Crystal  Symmetry  Case  expt.  Theory  Remark  Result
ordered NiSe0.5S1.5  -  neutral missing Ni atom (v(Ni)) (next to 6 S) in a sheet, calculated in a cell of 36 atoms  -  HSEsol  -  computed widest gap near the Fermi level 0.706 eV; computed gap between filled and empty levels 0.706 eV
pyrochlore In2Ge2O7  -  Ru dopant on a Ge site (Ru(Ge)), substituted fraction x = 1/8  undoped In2Ge2O7 (C2/m): band gap = 4.43 eV  DD-r2SCANH  -  computed widest gap near the Fermi level 3.041 eV; computed gap between filled and empty levels 3.041 eV; net spin moment of the cell 2 μB
RbCrS2O8  P-3, No. 147  vanadium dopant on a S site, substituted fraction x = 1/6  -  r2SCAN  -  computed widest gap near the Fermi level 2.607 eV; computed gap between filled and empty levels 0.132 eV
Rh2O3(II)-type Al2O3  -  Hg dopant on an Al site (Hg(Al)), substituted fraction x = 1/16  undoped Al2O3 (phase not stated): band gap = 8.86 eV  r2SCAN+D3(BJ)  doubtful: the cell isn't fully relaxed  computed widest gap near the Fermi level 4.100 eV; computed gap between filled and empty levels 0.435 eV
Cs2GeBr6  Fm-3m, No. 225  neutral Br-on-Ge antisite (Br(Ge)), calculated in a cell of 36 atoms  -  r2SCANh  -  computed widest gap near the Fermi level 1.156 eV; computed gap between filled and empty levels 1.156 eV; net spin moment of the cell 1 μB; largest spin moment on one atom 0.311 μB
MgLa2GeO6  R-3  Pt substituting for Ge, 1 in 4  -  HSE06  -  computed widest gap near the Fermi level 5.070 eV; computed gap between filled and empty levels 5.070 eV
Rb2PtBr2I4  I4/mmm, No. 139  Se dopant on a Br site (Se(Br)), substituted fraction x = 1/8  -  HSE06  doubtful: the cell's symmetry or starting geometry may have kept it from a lower structure  computed widest gap near the Fermi level 0.943 eV; computed gap between filled and empty levels 0.943 eV
BaSrAg2Sb2  P-3m1, No. 164  -  -  mBEEF  -  computed widest gap near the Fermi level 0.222 eV; computed gap between filled and empty levels 0.222 eV